Simulation summary

We ran DFT (LDA) on C₁₀H₄F₂O₂S (Pnma) (at 3 GPa) and found that its m_h* (harmonic average over directions) is 5.028 m0.
We ran r2SCAN+rVV10 on B6 Cr1 Nb1 Ta4 (P2/m) and found that its computed bandgap is 0.00 eV.
We ran hybrid DFT (HSE06) on Au2 Cs4 P1 Sb1 (Amm2) and found that its bulk modulus K is 15 GPa.
We ran hybrid DFT (HSE06) on Ga5 N6 Sc1 (Pmm2) and found that its computed E_g^dir is 3.186 eV.
When Pt1 S4 Ti1 (P2/m) (at 1.5 GPa) is calculated with DFT (LDA), the computed E_g^dir is 0.375 eV.
We ran r2SCAN+rVV10 on Hf1 S2 Se2 Ti1 (Cm) (remark: doubtful: the gap is so narrow that the bands may be inverted) and found that its CBM effective mass is 0.49 m0.
When Cl1 N1 U1 (P4/nmm) is calculated with PBEsol+SOC, the largest atomic spin magnetic moment is 1.464 Bohr magnetons and the maximum absolute m_orb over all atomic sites is 1.568 Bohr magnetons.
We ran evGW0@r2SCAN on Ga1 In2 N5 Sc2 (R-3m) and found that its computed bandgap is 2.73 eV.
When HfSn5N8 (R-3m) is calculated with DFT (r2SCAN), the CBM effective mass is 0.14 m0.
When Al8 Fe4 Ti1 (I4/mmm) (at 5 GPa) is calculated with DFT (r2SCAN) (remark: doubtful), the a-axis length is 8.433 Å, the lattice parameter c is 4.882 Å, the ρ is 4.659 g/cc, the mean NN distance is 2.505 Å and the mean distance d_avg of the 20 nearest atoms from the Ti site is 3.070 Å.
We ran DFT (r2SCAN) on Ba5 Bi1 O2 P1 (Cm) and found that its ΔE_f is -1.88 eV/atom.
When Al1 Ni4 Ru3 (Pmmm) (-1.5% biaxial strain in the (001) plane) is calculated with DFT (r2SCAN), the volume per atom is 11.9 A^3/atom.
When Pb3 Sn1 Te4 (C2/m) (-1% biaxial strain in the (001) plane) is calculated with DFT (r2SCAN), the m_h* (harmonic average over directions) is 0.097 m0, the E_strained − E_unstrained is 1.914 meV/atom and the average in-plane stress (tensile positive) is -0.895 GPa.
We ran rigid-ion Morse (force field) on Ba1 Ge1 O3 (R-3m) (on the lattice of BaSiO3) and found that its G_VRH is 82.99 GPa, its VRH-averaged elastic modulus E is 215.8 GPa, its stiffness matrix element C11 is 280.6 GPa, its stiffness matrix element C12 is 125.2 GPa, its stiffness matrix element C13 is 99.95 GPa and its stiffness matrix element C33 is 425.1 GPa.
When O7 Ti2 V2 (C2/m) is calculated with PBEsol+DMFT, the largest paramagnetic-state d-shell local moment at long times is 1.946 Bohr magnetons and the largest unscreened (instantaneous) d-shell local moment is 2.151 Bohr magnetons.
When Ge2 Sc1 (C2/m) is calculated with DFT-PBEsol, the D(E) averaged from about 0.2 eV below to about 0.2 eV above E_F is 0.335 states/eV per atom.